Calculated properties

- aminated monoclinic HfO2(001), with 3.8 bridging NH2 and 3.8 bridging OH per nm², surface Hf atom (bonded to 5 O and N, and to As of the adsorbate; 1.3 Å below the adsorbate-free surface's top heavy atom) beside intact adsorbed AsH3, coverage 0.95 per nm²: r2SCAN on r2SCAN+rVV10 geometries (remark: the surface is metastable, as it has a lower form) ground-state partial charge on Hf from Bader analysis 2.57 e, atoms-in-molecules (AIM) charge on Hf with the core vacancy present and its charge counted 2.69 e